Computed values

rhombohedral Mn3CoSi4 (#146) / WC / density of states within about 0.2 eV of the Fermi level 0.666 states/eV per atom / spin polarisation near the Fermi level -19.15 % / largest spin moment on one atom 0.613 μB
orthorhombic TiMoH (#38) / revPBE / density of states within about 0.2 eV of the Fermi level 0.668 states/eV per atom / mean Fermi velocity 4.069 10⁵ m/s